DFT results

r²SCAN gives B1 F4 In1 in Pnma, No. 62 a formation enthalpy of -2.7 eV atom⁻¹.
r²SCAN+rVV10 gives Ag2 B1 Ga1 Se4 in I-4, No. 82 a formation enthalpy of -0.3 eV atom⁻¹.
r²SCAN gives Au1 In1 Mg2 in F-43m, No. 216 a formation enthalpy of -0.2 eV atom⁻¹.
r²SCAN gives Ag1 F6 Sb1 in R-3, No. 148 a formation enthalpy of -2.2 eV atom⁻¹.
r²SCAN+rVV10 predicts that Cl1 In1 in Fm-3m, No. 225 has a formation enthalpy of -0.9 eV atom⁻¹. Experiment gives Cl1 In1 (P213) a formation enthalpy of -186.2 kJ/mol (298.15 K).
r²SCAN gives C1 Fe1 Nb2 in P63/mmc, No. 194 a formation enthalpy of -0.2 eV atom⁻¹.
HSE06+D3 predicts that Ag1 Hg2 I1 Te2 in Cm, No. 8 has a formation enthalpy of -0.2 eV atom⁻¹.
r²SCAN gives H1 Lu1 Se1 in P63/mmc, No. 194 a formation enthalpy of -1.5 eV atom⁻¹.
r²SCAN gives Ca2 N3 Ta1 in C2/m, No. 12 a formation enthalpy of -1.5 eV atom⁻¹.
HSE predicts that Cu1 Na1 O2 in C2/m, No. 12 has a formation enthalpy of -0.9 eV atom⁻¹.
r²SCAN gives trirutile-type LiNbMoO6 a formation enthalpy of -2.5 eV atom⁻¹.
HSE predicts that C2 Mg1 O6 Tl2 in R-3m, No. 166 has a formation enthalpy of -1.6 eV atom⁻¹.
r²SCAN+rVV10 gives Ir2 Sn1 Te4 in Fd-3m, No. 227 a formation enthalpy of -0.1 eV atom⁻¹.
r²SCAN predicts that Ge2 Zr1 in Cmcm, No. 63 has a formation enthalpy of -0.6 eV atom⁻¹.
r²SCAN+rVV10 gives Lu4Nb3VO16 in C2 a formation enthalpy of -3.4 eV atom⁻¹.
r²SCAN+rVV10 gives Ge1 I1 S2 Sb1 in P21/m, No. 11 a formation enthalpy of -0.3 eV atom⁻¹.
r²SCAN gives mazorite (Ba3(PO4)2) a formation enthalpy of -3.2 eV atom⁻¹. When Ba3(PO4)2 (R-3m) is measured, the formation enthalpy is -998 kcal/mol (298 K).
r²SCAN predicts that La2Th in R-3m has a formation enthalpy of 0.0 eV atom⁻¹.
r²SCAN predicts that Au2 Sb4 Te3 in P-3m1, No. 164 has a formation enthalpy of 0.0 eV atom⁻¹.
GGA-PBEsol predicts that H9 La1 Li1 W1 in P-6m2, No. 187 has a formation enthalpy of -0.4 eV atom⁻¹.
r²SCAN gives RaHgTeS in Cmc21 a formation enthalpy of -1.3 eV atom⁻¹.
GGA-PBEsol gives Ba7 Mg26 P7 in P4/mmm, No. 123 a formation enthalpy of -0.3 eV atom⁻¹.
r²SCAN gives AgHg(CO3)F in P1 a formation enthalpy of -1.0 eV atom⁻¹.
r²SCAN gives B4 Sc3 in Immm, No. 71 a formation enthalpy of -0.7 eV atom⁻¹.